DFT results

NiAs-type zirconium monotelluride [P6_3/mmc, no. 194], Br-for-Te substitution (Br(Te)), 1-in-18 replacement by DFT-PBE -> cell parameter a 3.736 Å, length of lattice vector c 7.933 Å, average bond length at the dopant site (6 nearest neighbors) 2.917 Å, relative change in volume per atom -0.635 %
ordered Ta0.25Nb0.75N [Cm, no. 8], C-for-N substitution (C(N)) (next to 6 Nb), 1-in-12 replacement by DFT-r2SCAN -> cell parameter a 7.700 Å, unit-cell edge length b 2.957 Å, length of lattice vector c 7.703 Å, average bond length at the dopant site (6 nearest neighbors) 2.229 Å, relative change in volume per atom 0.385 %
Cu4SnP10 [R3m], Ge substituting for P (site 1 of 4), 1 in 20 by DFT-r2SCAN -> cell parameter a 7.260 Å, length of lattice vector c 17.88 Å, average bond length at the dopant site (4 nearest neighbors) 2.360 Å, relative change in volume per atom 0.274 %
bismuth arsenide [R3m, no. 160] by DFT-r2SCAN -> cell parameter a 4.194 Å, length of lattice vector c 11.26 Å
ZnS [R3m] by DFT (LDA) -> cell parameter a 3.734 Å, length of lattice vector c 27.55 Å; vs expt.: a = 3.82, c = 28.08 Å (9R)
Ga3As2Sb [P3m1, no. 156], Sn-for-Sb substitution (Sn(Sb)) (site 1 of 2), 1-in-6 replacement by DFT-r2SCAN -> cell parameter a 4.107 Å, length of lattice vector c 20.29 Å, average bond length at the dopant site (4 nearest neighbors) 2.577 Å, relative change in volume per atom -0.312 %
ScInAlN3 [P3m1, no. 156], biaxially strained by -1.5% in the (0001) plane by DFT-PBEsol -> cell parameter a 3.075 Å, length of lattice vector c 7.663 Å
ordered CdSe0.5Te0.5 [R3m, no. 160], In-for-Cd substitution (In(Cd)) (next to 1 Se and 3 Te), 1-in-14 replacement by DFT-r2SCAN -> cell parameter a 4.514 Å, length of lattice vector c 22.04 Å, average bond length at the dopant site (4 nearest neighbors) 2.764 Å, relative change in volume per atom 1.290 %
ordered CoGe0.25Si0.75 [R3, no. 146], Pt-for-Co substitution (Pt(Co)) (next to 6 Co, 1 Ge and 6 Si), 25% Pt doping by DFT-PBEsol -> cell parameter a 6.386 Å, length of lattice vector c 7.990 Å, average bond length at the dopant site (13 nearest neighbors) 2.629 Å, relative change in volume per atom 8.290 %
magnesium orthosilicate [P-3m1, no. 164] by DFT-PBEsol -> cell parameter a 5.950 Å, length of lattice vector c 4.793 Å
BiVN2F2 [Cmmm, no. 65] by DFT-PBE -> cell parameter a 6.737 Å, unit-cell edge length b 7.548 Å, length of lattice vector c 3.363 Å, ρ_calc 6.329 g/cc, mean nearest-neighbour distance 2.000 Å, shortest interatomic contact 1.835 Å
ordered In0.25Al0.75N [P3m1, no. 156], Zn-for-In substitution (Zn(In)), 1-in-4 replacement by DFT-PBE -> cell parameter a 3.199 Å, length of lattice vector c 10.53 Å, average bond length at the dopant site (4 nearest neighbors) 2.016 Å, relative change in volume per atom -2.087 %
LaFe4P12 [Im-3, no. 204], Ni-for-Fe substitution (Ni(Fe)), 12.5% Ni doping by DFT-PBEsol -> cell parameter a 7.748 Å, average bond length at the dopant site (6 nearest neighbors) 2.275 Å, relative change in volume per atom 0.189 %
Si4GeC3 [P-43m, no. 215] by DFT-PBEsol -> cell parameter a 4.664 Å
ordered Ge0.5Sn0.5O2 [Cmmm, no. 65] by DFT-PBEsol -> cell parameter a 6.560 Å, unit-cell edge length b 6.456 Å, length of lattice vector c 3.054 Å, ρ_calc 6.557 g/cc, mean nearest-neighbour distance 1.932 Å, mean separation ⟨d⟩ between tin and its 6 closest neighbors 2.045 Å
CdZnPF [P-6m2, no. 187] by DFT (LDA) -> cell parameter a 4.036 Å, length of lattice vector c 5.019 Å